First-principles data

1. BaSrBi2O2S3 (space group Cm): MACE-MPA-0 (machine-learned potential) volume 24.7 Å3/atom